Computed values

[GGA-PBEsol] α-cristobalite SiO2(101) with 4.9 single silanols per nm², band of the antisymmetric N-C stretch of CH3 bonded to N (mixed with the rock of CH3 bonded to N; the lower in wavenumber of 2 such; one mode per cell) at the reacting site before the step O-Hf(C5H5)(NMe2)2* → O-HfH(C5H5)(NMe2)* + MeN=CH2 (earlier: HfCp(NMe2)3 binds at O-H and loses NMe2 as HNMe2), 1.6 nm² cell (remark: such values missed their lab check in r2SCAN+rVV10): harmonic wavenumber = 1130 cm-1